Calculated properties

Q: What does HSE06 + spin-orbit coupling give for conduction electrons in BaPd(SeO<sub>3</sub>)<sub>2</sub> [C2/c]?
A: The Seebeck coefficient at 600 K and a carrier concentration of 1e+18 cm⁻³ is -776 μV K⁻¹, the Seebeck coefficient at 600 K and a carrier concentration of 1e+19 cm⁻³ is -577 μV K⁻¹, the Seebeck coefficient at 600 K and a carrier concentration of 1e+20 cm⁻³ is -378 μV K⁻¹ and the Seebeck coefficient at 600 K and a carrier concentration of 1e+21 cm⁻³ is -175 μV K⁻¹.

Q: What does HSE06 + spin-orbit coupling give for hole-type charge carriers in HgBeTe2 [No. 8]?
A: The Seebeck coefficient at 600 K and a carrier concentration of 1e+18 cm⁻³ is 468 μV K⁻¹, the Seebeck coefficient at 600 K and a carrier concentration of 1e+19 cm⁻³ is 278 μV K⁻¹, the Seebeck coefficient at 600 K and a carrier concentration of 1e+20 cm⁻³ is 132 μV K⁻¹ and the Seebeck coefficient at 600 K and a carrier concentration of 1e+21 cm⁻³ is 55 μV K⁻¹.

Q: What does r2SCAN + spin-orbit coupling give for conduction electrons in HgCdO<sub>2</sub> [R-3m] (remark: The undoped crystal's own electrons and holes change the coefficient by 10 μV/K or more up to 10¹⁸ per cm³ at 900 K, and the second set's often at heavier doping and lower temperature too. Those values hang on the gap, and on giving electrons and holes the same relaxation time. r2SCAN usually makes a gap too narrow. HSE06 gives these bands a gap of 1.96 eV)?
A: The Seebeck coefficient at 600 K and a carrier concentration of 1e+18 cm⁻³ is -454 μV K⁻¹, the Seebeck coefficient at 600 K and a carrier concentration of 1e+19 cm⁻³ is -261 μV K⁻¹ and the Seebeck coefficient at 600 K and a carrier concentration of 1e+20 cm⁻³ is -99 μV K⁻¹.

Q: What does HSE06 + spin-orbit coupling give for p-type carriers in molybdenum(VI) oxide [Pna2<sub>1</sub>]?
A: The Seebeck coefficient at 600 K and a carrier concentration of 1e+18 cm⁻³ is 843 μV K⁻¹, the Seebeck coefficient at 600 K and a carrier concentration of 1e+19 cm⁻³ is 645 μV K⁻¹, the Seebeck coefficient at 600 K and a carrier concentration of 1e+20 cm⁻³ is 446 μV K⁻¹ and the Seebeck coefficient at 600 K and a carrier concentration of 1e+21 cm⁻³ is 248 μV K⁻¹.

Task: estimate the r2SCAN + spin-orbit coupling result for p-type carriers in Ga<sub>4</sub>GeSb<sub>2</sub>Se [I-42m] (remark: The undoped crystal's own electrons and holes change the coefficient by 10 μV/K or more up to 10¹⁹ per cm³ at 600 K and up to 10¹⁹ at 900 K, and the second set's often at heavier doping and lower temperature too. Those values, of which some even have their sign reversed, hang on the gap, and on giving electrons and holes the same relaxation time. r2SCAN usually makes a gap too narrow. HSE06 gives these bands a gap of 0.58 eV).
Answer: Seebeck coefficient at 600 K and a carrier concentration of 1e+18 cm⁻³ -37 μV K⁻¹, Seebeck coefficient at 600 K and a carrier concentration of 1e+19 cm⁻³ 299 μV K⁻¹, Seebeck coefficient at 600 K and a carrier concentration of 1e+20 cm⁻³ 168 μV K⁻¹ and Seebeck coefficient at 600 K and a carrier concentration of 1e+21 cm⁻³ 69 μV K⁻¹

Task: estimate the HSE06 + spin-orbit coupling result for p-type carriers in actinium bromide [P6<sub>3</sub>/m].
Answer: Seebeck coefficient at 600 K and a carrier concentration of 1e+18 cm⁻³ 702 μV K⁻¹, Seebeck coefficient at 600 K and a carrier concentration of 1e+19 cm⁻³ 504 μV K⁻¹, Seebeck coefficient at 600 K and a carrier concentration of 1e+20 cm⁻³ 307 μV K⁻¹ and Seebeck coefficient at 600 K and a carrier concentration of 1e+21 cm⁻³ 125 μV K⁻¹

Q: What does HSE06 + spin-orbit coupling give for electrons in Sr3B2N4 [Pm-3m]?
A: The Seebeck coefficient at 600 K and a carrier concentration of 1e+18 cm⁻³ is -461 μV K⁻¹, the Seebeck coefficient at 600 K and a carrier concentration of 1e+19 cm⁻³ is -267 μV K⁻¹ and the Seebeck coefficient at 600 K and a carrier concentration of 1e+20 cm⁻³ is -102 μV K⁻¹.

Task: estimate the r2SCAN + spin-orbit coupling result for electrons in BaSr(SeO3)2 [R-3].
Answer: Seebeck coefficient at 600 K and a carrier concentration of 1e+18 cm⁻³ -782 μV K⁻¹, Seebeck coefficient at 600 K and a carrier concentration of 1e+19 cm⁻³ -584 μV K⁻¹, Seebeck coefficient at 600 K and a carrier concentration of 1e+20 cm⁻³ -386 μV K⁻¹ and Seebeck coefficient at 600 K and a carrier concentration of 1e+21 cm⁻³ -186 μV K⁻¹

Q: What does HSE06 + spin-orbit coupling give for conduction electrons in CuSi<sub>2</sub>P<sub>3</sub> [Imm2]?
A: The Seebeck coefficient at 600 K and a carrier concentration of 1e+18 cm⁻³ is -90 μV K⁻¹, the Seebeck coefficient at 600 K and a carrier concentration of 1e+19 cm⁻³ is -271 μV K⁻¹, the Seebeck coefficient at 600 K and a carrier concentration of 1e+20 cm⁻³ is -178 μV K⁻¹ and the Seebeck coefficient at 600 K and a carrier concentration of 1e+21 cm⁻³ is -75 μV K⁻¹.

Q: What does r2SCAN + spin-orbit coupling give for holes in La3YO6 [R-3] (remark: The holes are so heavy that they may hop rather than move in bands, which the calculation assumes)?
A: The Seebeck coefficient at 600 K and a carrier concentration of 1e+18 cm⁻³ is 837 μV K⁻¹, the Seebeck coefficient at 600 K and a carrier concentration of 1e+19 cm⁻³ is 638 μV K⁻¹, the Seebeck coefficient at 600 K and a carrier concentration of 1e+20 cm⁻³ is 440 μV K⁻¹ and the Seebeck coefficient at 600 K and a carrier concentration of 1e+21 cm⁻³ is 241 μV K⁻¹.

Task: estimate the r2SCAN + spin-orbit coupling result for p-type carriers in cesium tetrafluoroaurate [Immm].
Answer: Seebeck coefficient at 600 K and a carrier concentration of 1e+18 cm⁻³ 744 μV K⁻¹, Seebeck coefficient at 600 K and a carrier concentration of 1e+19 cm⁻³ 546 μV K⁻¹, Seebeck coefficient at 600 K and a carrier concentration of 1e+20 cm⁻³ 347 μV K⁻¹ and Seebeck coefficient at 600 K and a carrier concentration of 1e+21 cm⁻³ 148 μV K⁻¹

Task: estimate the HSE06 + spin-orbit coupling result for conduction electrons in Ba<sub>3</sub>Si<sub>2</sub>As<sub>4</sub> [C2/c].
Answer: Seebeck coefficient at 600 K and a carrier concentration of 1e+18 cm⁻³ -536 μV K⁻¹, Seebeck coefficient at 600 K and a carrier concentration of 1e+19 cm⁻³ -342 μV K⁻¹, Seebeck coefficient at 600 K and a carrier concentration of 1e+20 cm⁻³ -175 μV K⁻¹ and Seebeck coefficient at 600 K and a carrier concentration of 1e+21 cm⁻³ -60 μV K⁻¹

Task: estimate the r2SCAN + spin-orbit coupling result for p-type carriers in KDP-type ammonium dihydrogen arsenate (remark: The holes are so heavy that they may hop rather than move in bands, which the calculation assumes).
Answer: Seebeck coefficient at 600 K and a carrier concentration of 1e+18 cm⁻³ 861 μV K⁻¹, Seebeck coefficient at 600 K and a carrier concentration of 1e+19 cm⁻³ 663 μV K⁻¹, Seebeck coefficient at 600 K and a carrier concentration of 1e+20 cm⁻³ 464 μV K⁻¹ and Seebeck coefficient at 600 K and a carrier concentration of 1e+21 cm⁻³ 264 μV K⁻¹

Task: estimate the HSE06 + spin-orbit coupling result for conduction electrons in BeSiAsP [I2<sub>1</sub>2<sub>1</sub>2<sub>1</sub>].
Answer: Seebeck coefficient at 600 K and a carrier concentration of 1e+18 cm⁻³ -478 μV K⁻¹, Seebeck coefficient at 600 K and a carrier concentration of 1e+19 cm⁻³ -286 μV K⁻¹, Seebeck coefficient at 600 K and a carrier concentration of 1e+20 cm⁻³ -138 μV K⁻¹ and Seebeck coefficient at 600 K and a carrier concentration of 1e+21 cm⁻³ -66 μV K⁻¹

Q: What does r2SCAN + spin-orbit coupling give for p-type carriers in ZnBe<sub>3</sub>Te<sub>4</sub> [P-43m]?
A: The Seebeck coefficient at 600 K and a carrier concentration of 1e+18 cm⁻³ is 547 μV K⁻¹, the Seebeck coefficient at 600 K and a carrier concentration of 1e+19 cm⁻³ is 351 μV K⁻¹, the Seebeck coefficient at 600 K and a carrier concentration of 1e+20 cm⁻³ is 169 μV K⁻¹ and the Seebeck coefficient at 600 K and a carrier concentration of 1e+21 cm⁻³ is 56 μV K⁻¹.

Q: What does r2SCAN + spin-orbit coupling give for electrons in BaCaTaN3 [Cmcm]?
A: The Seebeck coefficient at 600 K and a carrier concentration of 1e+18 cm⁻³ is -586 μV K⁻¹, the Seebeck coefficient at 600 K and a carrier concentration of 1e+19 cm⁻³ is -389 μV K⁻¹, the Seebeck coefficient at 600 K and a carrier concentration of 1e+20 cm⁻³ is -203 μV K⁻¹ and the Seebeck coefficient at 600 K and a carrier concentration of 1e+21 cm⁻³ is -71 μV K⁻¹.

Q: What does r2SCAN + spin-orbit coupling give for conduction electrons in Ga<sub>4</sub>SnS<sub>7</sub> [Pc]?
A: The Seebeck coefficient at 600 K and a carrier concentration of 1e+18 cm⁻³ is -536 μV K⁻¹, the Seebeck coefficient at 600 K and a carrier concentration of 1e+19 cm⁻³ is -340 μV K⁻¹, the Seebeck coefficient at 600 K and a carrier concentration of 1e+20 cm⁻³ is -171 μV K⁻¹ and the Seebeck coefficient at 600 K and a carrier concentration of 1e+21 cm⁻³ is -69 μV K⁻¹.

Q: What does HSE06 + spin-orbit coupling give for conduction electrons in ZnGaAlTe<sub>4</sub> [I-4]?
A: The Seebeck coefficient at 600 K and a carrier concentration of 1e+18 cm⁻³ is -475 μV K⁻¹, the Seebeck coefficient at 600 K and a carrier concentration of 1e+19 cm⁻³ is -282 μV K⁻¹, the Seebeck coefficient at 600 K and a carrier concentration of 1e+20 cm⁻³ is -127 μV K⁻¹ and the Seebeck coefficient at 600 K and a carrier concentration of 1e+21 cm⁻³ is -71 μV K⁻¹.

Q: What does HSE06 + spin-orbit coupling give for electrons in Ba5Sb2O2 [P4/mmm]?
A: The Seebeck coefficient at 600 K and a carrier concentration of 1e+18 cm⁻³ is -436 μV K⁻¹, the Seebeck coefficient at 600 K and a carrier concentration of 1e+19 cm⁻³ is -246 μV K⁻¹ and the Seebeck coefficient at 600 K and a carrier concentration of 1e+20 cm⁻³ is -95 μV K⁻¹.

Q: What does HSE06 + spin-orbit coupling give for conduction electrons in strontium borohydride [Pbcn]?
A: The Seebeck coefficient at 600 K and a carrier concentration of 1e+18 cm⁻³ is -668 μV K⁻¹, the Seebeck coefficient at 600 K and a carrier concentration of 1e+19 cm⁻³ is -471 μV K⁻¹, the Seebeck coefficient at 600 K and a carrier concentration of 1e+20 cm⁻³ is -278 μV K⁻¹ and the Seebeck coefficient at 600 K and a carrier concentration of 1e+21 cm⁻³ is -113 μV K⁻¹.

Task: estimate the HSE06 + spin-orbit coupling result for holes in Ca2ZnF6 [P21/c] (remark: The holes are so heavy that they may hop rather than move in bands, which the calculation assumes).
Answer: Seebeck coefficient at 600 K and a carrier concentration of 1e+18 cm⁻³ 850 μV K⁻¹, Seebeck coefficient at 600 K and a carrier concentration of 1e+19 cm⁻³ 652 μV K⁻¹, Seebeck coefficient at 600 K and a carrier concentration of 1e+20 cm⁻³ 453 μV K⁻¹ and Seebeck coefficient at 600 K and a carrier concentration of 1e+21 cm⁻³ 253 μV K⁻¹

Task: estimate the r2SCAN + spin-orbit coupling result for electrons in CdAs2 [I4122] (remark: The undoped crystal's own electrons and holes change the coefficient by 10 μV/K or more up to 10¹⁸ per cm³ at 900 K, and the second set's often at heavier doping and lower temperature too. Those values hang on the gap, and on giving electrons and holes the same relaxation time. r2SCAN usually makes a gap too narrow. HSE06 gives these bands a gap of 0.93 eV).
Answer: Seebeck coefficient at 600 K and a carrier concentration of 1e+18 cm⁻³ -456 μV K⁻¹, Seebeck coefficient at 600 K and a carrier concentration of 1e+19 cm⁻³ -267 μV K⁻¹ and Seebeck coefficient at 600 K and a carrier concentration of 1e+20 cm⁻³ -109 μV K⁻¹

Task: estimate the HSE06 + spin-orbit coupling result for conduction electrons in hafnon (hafnium silicate).
Answer: Seebeck coefficient at 600 K and a carrier concentration of 1e+18 cm⁻³ -819 μV K⁻¹, Seebeck coefficient at 600 K and a carrier concentration of 1e+19 cm⁻³ -620 μV K⁻¹, Seebeck coefficient at 600 K and a carrier concentration of 1e+20 cm⁻³ -422 μV K⁻¹ and Seebeck coefficient at 600 K and a carrier concentration of 1e+21 cm⁻³ -222 μV K⁻¹

Task: estimate the HSE06 + spin-orbit coupling result for holes in Ag2HgSiTeSe3 [Cm].
Answer: Seebeck coefficient at 600 K and a carrier concentration of 1e+18 cm⁻³ 664 μV K⁻¹, Seebeck coefficient at 600 K and a carrier concentration of 1e+19 cm⁻³ 466 μV K⁻¹, Seebeck coefficient at 600 K and a carrier concentration of 1e+20 cm⁻³ 271 μV K⁻¹ and Seebeck coefficient at 600 K and a carrier concentration of 1e+21 cm⁻³ 91 μV K⁻¹

Q: What does r2SCAN + spin-orbit coupling give for p-type carriers in Sb<sub>8</sub>Se<sub>9</sub>S<sub>3</sub> [P-1] (remark: The undoped crystal's own electrons and holes change the coefficient by 10 μV/K or more up to 10¹⁸ per cm³ at 900 K, and the second set's often at heavier doping and lower temperature too. Those values hang on the gap, and on giving electrons and holes the same relaxation time. r2SCAN usually makes a gap too narrow. In the DFT code and without spin-orbit coupling, HSE06 gives these bands a gap of 1.48 eV)?
A: The Seebeck coefficient at 600 K and a carrier concentration of 1e+18 cm⁻³ is 667 μV K⁻¹, the Seebeck coefficient at 600 K and a carrier concentration of 1e+19 cm⁻³ is 469 μV K⁻¹, the Seebeck coefficient at 600 K and a carrier concentration of 1e+20 cm⁻³ is 272 μV K⁻¹ and the Seebeck coefficient at 600 K and a carrier concentration of 1e+21 cm⁻³ is 90 μV K⁻¹.

Task: estimate the HSE06 + spin-orbit coupling result for conduction electrons in potassium hexafluorohafnate [C2/c].
Answer: Seebeck coefficient at 600 K and a carrier concentration of 1e+18 cm⁻³ -757 μV K⁻¹, Seebeck coefficient at 600 K and a carrier concentration of 1e+19 cm⁻³ -558 μV K⁻¹, Seebeck coefficient at 600 K and a carrier concentration of 1e+20 cm⁻³ -361 μV K⁻¹ and Seebeck coefficient at 600 K and a carrier concentration of 1e+21 cm⁻³ -172 μV K⁻¹

Q: What does r2SCAN + spin-orbit coupling give for holes in BaSiO3 [C2/c] (remark: The holes are so heavy that they may hop rather than move in bands, which the calculation assumes)?
A: The Seebeck coefficient at 600 K and a carrier concentration of 1e+18 cm⁻³ is 794 μV K⁻¹, the Seebeck coefficient at 600 K and a carrier concentration of 1e+19 cm⁻³ is 596 μV K⁻¹, the Seebeck coefficient at 600 K and a carrier concentration of 1e+20 cm⁻³ is 397 μV K⁻¹ and the Seebeck coefficient at 600 K and a carrier concentration of 1e+21 cm⁻³ is 204 μV K⁻¹.

Task: estimate the r2SCAN + spin-orbit coupling result for p-type carriers in copper indium sulfide [Pna2<sub>1</sub>] (remark: The undoped crystal's own electrons and holes change the coefficient by 10 μV/K or more up to 10¹⁹ per cm³ at 600 K and up to 10²⁰ at 900 K, and the second set's often at heavier doping and lower temperature too. Those values, of which some even have their sign reversed, hang on the gap, and on giving electrons and holes the same relaxation time. r2SCAN usually makes a gap too narrow. HSE06 gives these bands a gap of 1.21 eV).
Answer: Seebeck coefficient at 600 K and a carrier concentration of 1e+18 cm⁻³ -102 μV K⁻¹, Seebeck coefficient at 600 K and a carrier concentration of 1e+19 cm⁻³ 456 μV K⁻¹, Seebeck coefficient at 600 K and a carrier concentration of 1e+20 cm⁻³ 304 μV K⁻¹ and Seebeck coefficient at 600 K and a carrier concentration of 1e+21 cm⁻³ 131 μV K⁻¹

Q: What does r2SCAN + spin-orbit coupling give for p-type carriers in cubic perovskite potassium magnesium fluoride?
A: The Seebeck coefficient at 600 K and a carrier concentration of 1e+18 cm⁻³ is 870 μV K⁻¹, the Seebeck coefficient at 600 K and a carrier concentration of 1e+19 cm⁻³ is 672 μV K⁻¹, the Seebeck coefficient at 600 K and a carrier concentration of 1e+20 cm⁻³ is 474 μV K⁻¹ and the Seebeck coefficient at 600 K and a carrier concentration of 1e+21 cm⁻³ is 276 μV K⁻¹.

Task: estimate the HSE06 + spin-orbit coupling result for conduction electrons in BaYGe<sub>4</sub>N<sub>7</sub> [P6<sub>3</sub>mc].
Answer: Seebeck coefficient at 600 K and a carrier concentration of 1e+18 cm⁻³ -417 μV K⁻¹, Seebeck coefficient at 600 K and a carrier concentration of 1e+19 cm⁻³ -226 μV K⁻¹ and Seebeck coefficient at 600 K and a carrier concentration of 1e+20 cm⁻³ -79 μV K⁻¹

Q: What does r2SCAN + spin-orbit coupling give for p-type carriers in SrHfTeO<sub>6</sub> [P-31c]?
A: The Seebeck coefficient at 600 K and a carrier concentration of 1e+18 cm⁻³ is 793 μV K⁻¹, the Seebeck coefficient at 600 K and a carrier concentration of 1e+19 cm⁻³ is 595 μV K⁻¹, the Seebeck coefficient at 600 K and a carrier concentration of 1e+20 cm⁻³ is 397 μV K⁻¹ and the Seebeck coefficient at 600 K and a carrier concentration of 1e+21 cm⁻³ is 202 μV K⁻¹.

Task: estimate the HSE06 + spin-orbit coupling result for holes in Cs2NaAsO4 [P21/m] (remark: The holes are so heavy that they may hop rather than move in bands, which the calculation assumes).
Answer: Seebeck coefficient at 600 K and a carrier concentration of 1e+18 cm⁻³ 848 μV K⁻¹, Seebeck coefficient at 600 K and a carrier concentration of 1e+19 cm⁻³ 650 μV K⁻¹, Seebeck coefficient at 600 K and a carrier concentration of 1e+20 cm⁻³ 452 μV K⁻¹ and Seebeck coefficient at 600 K and a carrier concentration of 1e+21 cm⁻³ 257 μV K⁻¹